Computed values

| formula | space group | system | theory | remark | result |
|---|---|---|---|---|---|
| monoclinic S2SeTi3 | Cm | -1.6% uniaxial strain along [100] | PBEsol | - | energy relative to the unstrained cell 3.747 meV/atom; uniaxial stress, positive in tension -5.060 GPa |
| orthorhombic K2PtSSe | Pmmm | -2.4% biaxial strain in the (001) plane, other dimensions held | PET-OMat-S (machine-learned potential) | - | energy relative to the unstrained cell 9.871 meV/atom; mean in-plane stress, positive in tension -2.618 GPa |
| litharge (plumbous oxide) | - | -1.5% biaxial strain in the (001) plane | rev-vdW-DF2 | - | energy relative to the unstrained cell 3.299 meV/atom; mean in-plane stress, positive in tension -1.675 GPa |
| trigonal AlBiGaSb | P3m1 | -0.75% biaxial strain in the (0001) plane | PET-OMat-S (machine-learned potential) | - | energy relative to the unstrained cell 1.043 meV/atom; mean in-plane stress, positive in tension -0.703 GPa |
| orthorhombic ordered Mg0.5Zn0.5O | Pmn21 | -1.6% uniaxial strain along [001] | PBE | - | energy relative to the unstrained cell 1.104 meV/atom; uniaxial stress, positive in tension -1.783 GPa |
| trigonal HfMo3N6Ti2 | P3m1 | -1.6% biaxial strain in the (0001) plane | PET-OMAD-S (machine-learned potential) | - | energy relative to the unstrained cell 8.242 meV/atom; mean in-plane stress, positive in tension -8.630 GPa |
| SrSnO3 | Imma | +2.4% uniaxial strain along [100] | PBE | - | energy relative to the unstrained cell 4.748 meV/atom; uniaxial stress, positive in tension 4.774 GPa |
| monoclinic tungsten diphosphide (WP2) | C2/m | +2% biaxial strain in the (100) plane, other dimensions held | PET-OMat-S (machine-learned potential) | - | energy relative to the unstrained cell 14.59 meV/atom; mean in-plane stress, positive in tension 7.439 GPa |
| BaSrMn2O6 | P63/mmc | +3% biaxial strain in the (0001) plane | PBEsol | not the ground state; doubtful | energy relative to the unstrained cell 17.34 meV/atom |
| cubic ordered Ge0.125Si0.875 | P-43m | +2% uniaxial strain along [111] | GFN1-xTB (tight binding) | - | energy relative to the unstrained cell 3.702 meV/atom; uniaxial stress, positive in tension 2.636 GPa |
| Ba2OTe | R-3m | +1.5% biaxial strain in the (11-20) plane | PBE | - | energy relative to the unstrained cell 1.326 meV/atom; mean in-plane stress, positive in tension 0.499 GPa |
| ordered W0.5Mo0.5Se2 | - | atomically thin sheet, +0.5% biaxial strain in its plane | Stillinger-Weber (force field) | - | energy relative to the unstrained cell 0.671 meV/atom; mean in-plane stress, positive in tension 0.696 N/m |